1. gaseous SiH(SH), name: hydrido(sulfanyl)silicon: CCSD(T)//ωB97X-D3(BJ) (remark: not checked against measurements) vertical ionization energy 9.21 eV, adiabatic ionization energy 8.84 eV, vertical electron affinity 0.60 eV, adiabatic electron affinity 0.80 eV, anion vertical detachment energy 0.88 eV